First-principles data

DFT-PBE predicts that an ultrathin sheet of CuO has an E_vac − EF of 4.11 eV.
MACE-MPA-0 (machine-learned potential) gives orthorhombic GeO8SiSn2 in Pmmm (uniaxially strained by +0.8% along [100]) a cell volume per atom of 10.8 Å³/atom.